- (Zn, Si)-codoped AlN in the rocksalt structure (16.7% and 16.7% of cation sites, respectively), stress-free, one quasi-random Al32Zn8Si8N48 cell: PBEsol (remark: the same calculation in HSE06 missed its lab check) theoretical energy gap (counting any defect levels) 2.68 eV
- amorphous multicomponent oxide with In, Ga and Zn cations in a mole ratio of 1:3:2, Ga atom (bonded to 4 O; 3.49 Å from the defect) at an O vacancy (charge 0; the missing O was bonded to 3 Ga; nearest metals Ga at 1.4 Å, Ga at 1.6 Å, Ga at 3.3 Å, Zn at 3.3 Å and Zn at 3.3 Å): r2SCAN (remark: such values missed their lab check; a learned potential made the glass) NQCC C_Q for Ga-71 -12.3 MHz, quadrupolar asymmetry 0.41
- one K atom on free-standing graphene with a six-atom hole (one ring), where it lands: r2SCAN+rVV10 Bader charge of K 0.84 e, Hirshfeld-partitioned spin magnetization on K 0.02 μ_B, total magnetisation 1 μ_B, minimum K–C separation 2.87 angstrom
- wurtzite Al₀.₈₃Sc₀.₁₇N alloyed with Gd at 4.17% of the cation sites, stress-free, one quasi-random Al38Sc8Gd2N48 cell: r2SCAN (remark: the same calculation in r2SCAN+rVV10 missed its lab check) square of the thickness-mode electromechanical coupling factor k_t 10.9 %
- rhombohedral indium gallium zinc oxide (ZnInGaO₄) (space group #160), S dopant on an O site (S_O), ordered model, (1 Ga + 3 Zn)-coordinated O site, neutral: r2SCAN on-site spring constant k_min of sulfur in the most compliant direction 13.4 eV/Å², on-site IFC of S (intermediate axis) 14.4 eV/Å², on-site spring constant k_max of sulfur in the direction of greatest stiffness 14.4 eV/Å²
- wurtzite Al0.75Sc0.25N with B on 8.33% of the cation sites, (0001) film at +2% biaxial strain, one quasi-random Al32Sc12B4N48 cell, uniform polarization reversal through the layered hexagonal structure: r2SCAN+rVV10 ½ΔP on switching, c-axis component 110.0 μC/cm², mean anion travel with respect to the cation sublattice 1.000 angstrom, path-averaged Z* per anion -3.08 e
- the reaction SiBr* + H* → HBr* + Si* on Si-terminated C54-TiSi2(111): harmonic transition-state theory on r2SCAN+rVV10//rev-vdW-DF2 (remark: the same calculation in rev-vdW-DF2 missed its lab check on barriers; only an estimate, as no saddle converged) base-10 logarithm of the per-site forward rate constant in s⁻¹ at 200 °C and unit coverages -3.0, base-10 logarithm of the per-site forward rate constant in s⁻¹ at 300 °C and unit coverages -0.1, base-10 logarithm of the per-site forward rate constant in s⁻¹ at 400 °C and unit coverages 2.0
- the gas-phase reaction RuO4 + cyclo[NHSiH2NHSiH2] → RuO3(cyclo[NSiH2NHSiH2])(OH), second reactant: a molecular model of a silazane ring of two Si; surface modeled: silicon nitride: transition-state theory with Eckart tunneling on PW6B95-D3(BJ)//ωB97X-D3(BJ) (remark: not checked against measurements; a structure keeps a stray imaginary mode; spin-contaminated) log₁₀[k_∞(100 °C)/(cm³ molec⁻¹ s⁻¹)] -32.2, log₁₀[k_∞(200 °C)/(cm³ molec⁻¹ s⁻¹)] -28.4, log₁₀[k_∞(300 °C)/(cm³ molec⁻¹ s⁻¹)] -25.9, log₁₀[k_∞(400 °C)/(cm³ molec⁻¹ s⁻¹)] -24.1
- gaseous gallium triiodide (GaI3), Ga atom (bonded to 3 I), isolated molecule: HSE06 ΔSCF on r2SCAN+rVV10 geometries (remark: its lab check passed, but lacked some of these elements) Ga 2p3/2 BE shift vs. Ga with 3 C neighbors in gaseous Me3Ga 2.12 eV
- bare Si(100), with buckled dimers (p(2×2)) versus amorphous Si2N2O with 1.7 NH2, 3.4 OH and 3.4 NH per nm², initial uptake of BCl3 with no inhibitor, precursor at 10 Pa: transition-state theory on HSE06-D3(BJ)//r2SCAN+rVV10 (no better than guessing on published processes) (remark: r2SCAN+rVV10 missed its lab check on sticking probabilities; first steps on ideal surfaces, not a film's selectivity; one patch of a glass that a learned potential made; the slab has a lower form; this approach missed its lab check on selectivity; uptake on bare Si may be too high) log10 uptake rate ratio (bare Si to Si₂N₂O) at 400 °C 0.0, log10 uptake rate ratio (bare Si to Si₂N₂O) at 500 °C -0.9
- the second transition state in the aqueous oxidation of the Si-Ge bond of Si(SiH3)2(OH)-GeH3 (a cluster model of SiGe) by HO2⁻, 3 further explicit waters, etchant at 1 mol/L, multistep oxidation; at this point: Ge-O forms, Si-Ge breaks, O-O breaks and H transfer: B3LYP-D4/C-PCM silicon–germanium separation along the bond to the leaving group 2.638 angstrom, imaginary frequency magnitude 415 cm⁻¹
- 3-layer stack of BN in Ab Bc Ab stacking, sites lettered from the bottom, anions in capitals: r2SCAN+rVV10 (remark: not checked against measurements) projected weight of the lowest-energy conduction band state on layer 2 from the bottom 66 %, projected weight of the lowest-energy conduction band state on layer 3 from the bottom 17 %